r2SCAN+rVV10 predicts that a random alloy of Ge0.756Sn0.244Te (space group Fm-3m) (remark: The cell didn't keep the structure that is given, since the atoms of one kind of site moved 0.16 Å together, so its values are those of a distorted form) has a formation energy per atom of -0.09 eV atom⁻¹.

r2SCAN predicts that Cr5Se8 (space group C2/m) has a formation energy per atom of -0.80 eV atom⁻¹.

r2SCAN predicts that RuIrO4 (space group Cmmm) has a formation energy per atom of -1.08 eV atom⁻¹.

r2SCAN+rVV10 gives a random alloy of In0.896Ga0.104Se (space group P63/mmc) a formation energy per atom of -0.65 eV atom⁻¹.

r2SCAN gives Sc6Te2Se (space group C2/m) a formation energy per atom of -1.00 eV atom⁻¹.

r2SCAN gives BaSr3Ti4O12 (space group P4/mmm) a formation energy per atom of -3.44 eV atom⁻¹.

r2SCAN+rVV10 predicts that a random alloy of Pb0.491Mg0.509S (space group Fm-3m) has a formation energy per atom of -1.11 eV atom⁻¹.

r2SCAN gives Zr6O2N (space group Pnnm) a formation energy per atom of -1.76 eV atom⁻¹.

r2SCAN+rVV10 gives LaAsOSe2 (space group P4/nmm) a formation energy per atom of -1.73 eV atom⁻¹.

r2SCAN+rVV10 predicts that LaTe2 (space group P4/nmm) has a formation energy per atom of -1.64 eV atom⁻¹.

r2SCAN gives a random alloy of Ti0.625Hf0.375O2 (space group Pbca) a formation energy per atom of -3.46 eV atom⁻¹.

r2SCAN+U gives a random alloy of Fe0.5Al0.5F3 (space group R-3c) a formation energy per atom of -3.25 eV atom⁻¹.

r2SCAN gives BaSr5O6 (space group C2/m) a formation energy per atom of -2.92 eV atom⁻¹.

r2SCAN+rVV10 gives a random alloy of Sn0.111Hf0.889Se2 (space group P-3m1) a formation energy per atom of -1.41 eV atom⁻¹.

r2SCAN+rVV10 predicts that BaMg2P2 (space group P-3m1) has a formation energy per atom of -1.13 eV atom⁻¹.

r2SCAN+rVV10 predicts that Ca2IrGa (space group R3m) has a formation energy per atom of -0.49 eV atom⁻¹.

r2SCAN+U predicts that a random alloy of Ni0.75Co0.25O (space group Fm-3m) has a formation energy per atom of -1.23 eV atom⁻¹.

r2SCAN+U+rVV10 predicts that MnIBr4 (space group C2/c) has a formation energy per atom of -0.58 eV atom⁻¹.

r2SCAN+rVV10 gives a random alloy of Ti0.897Zr0.103S2 (space group P-3m1) a formation energy per atom of -1.54 eV atom⁻¹.

r2SCAN gives MnCoAs (space group Pnma) a formation energy per atom of -0.29 eV atom⁻¹.

r2SCAN+rVV10 gives stannous sulfate (space group Pnma) a formation energy per atom of -1.52 eV atom⁻¹. When SnSO4 (Pnma) is measured, the formation enthalpy is -887 kJ/mol.

r2SCAN gives thoreaulite (SnTa2O6) a formation energy per atom of -2.74 eV atom⁻¹.

r2SCAN predicts that a random alloy of Sc0.5Zr0.5Au3 (space group Pmmn) has a formation energy per atom of -0.62 eV atom⁻¹.

r2SCAN+rVV10 predicts that RbCd3Br7 (space group C2/m) has a formation energy per atom of -1.17 eV atom⁻¹.